First-principles data

Crystal  Space group  Case  Functional  Result
Lu$_2$GeI$_2$  R-3m  -  HSE  calculated least direct gap 1.19 eV
AgCu2PS4  Pmn21  (110) surface  r2SCAN+rVV10  surface energy 0.39 J/m²